First-principles data

1. VNbO5 (010) (P21/m), 5.5 Å film: vdW-DF (remark: doubtful: it includes the strain energy of another functional's geometry) surface energy 0.54 J/m2
2. ordered CdTe0.25S0.5Se0.25 (Cm): WC (remark: doubtful: the gap is so narrow that the bands may be inverted) harmonic average of the effective mass of holes over crystal directions 0.166 m₀
3. Mo3Rb2As3 (P-6m2), neutral rubidium-site vacancy (VRb) (site 1 of 2), 32-atom cell, from the pure elements: r2SCAN meta-GGA (remark: doubtful) formation energy E_f 1.85 eV
4. ordered Ga0.75Al0.25P0.75Sb0.25 (11-20) (R3m), 7.9 Å film: r²SCAN+D4 (remark: doubtful: it includes the strain energy of another functional's geometry) surface energy 0.81 J/m2
5. Mo3V (010) (Immm), 8.7 Å film: r²SCAN+SOC work function 4.62 eV
6. CsCl-type CsH (Pm-3m), (110) surface, 7.9 Å film: r²SCAN+D3(BJ) (remark: doubtful: the cell, or its vacuum, may be too small for this result) EA 0.41 eV
7. TaRb2CsS2Se2 (Fmm2): DFT-LDA energy relative to the composition-weighted average of Rb3TaS2Se2 and Cs3TaS2Se2 in their Fmm2 forms -7.228 meV/atom
8. ordered InGaS0.5Te2.5 (Cm), neutral interstitial gallium (Ga_i), 30-atom cell, from the pure elements: MACE-MPA-0+D3(BJ) (machine-learned potential) formation energy E_f 0.41 eV
9. Y2OS2 (001) (P21/c), 10.1 Å film: r2SCAN meta-GGA surface energy 0.87 J/m2
10. BeSe (P4/nmm), neutral beryllium-site vacancy (VBe), 64-atom cell, Se-rich: rVV10 formation energy E_f 1.37 eV
11. AgNi2Si (P4/mmm): r2SCAN meta-GGA unit-cell parameter a 2.730 Å, c-axis length 6.589 Å, crystal density 8.568 g/cm³, nearest-neighbor distance averaged over all atoms 2.434 Å, minimum distance between any two atoms 2.336 Å
12. Ta3Mo2Rh (P4/mmm), W substituting for Mo, 1 in 8: SOGGA DOS within ~0.4 eV of EF 0.649 states/eV per atom
13. Na2NiPbO4 (P2/m), neutral H interstitial, 32-atom cell: DFT-LDA total spin moment ms of the cell 8.922 μ_B, largest local magnetic moment (spin contribution) 1.518 μ_B
14. TiHf2Se6 (C2/m): HSE06+D3 cell volume per atom 24.5 Å3/atom
15. SnTlCl3 (R-3), indium at the tin position (InSn), 1 in 6: SevenNet-l3i5 (machine-learned potential) (remark: doubtful: it includes the strain energy of another functional's geometry) substitution energy 0.45 eV
16. infinite-layer CuSrO2: PBEsol+DMFT maximum dynamically screened moment of a d shell in the paramagnetic state 0.169 μ_B, largest instantaneous d-shell magnetic moment 0.754 μ_B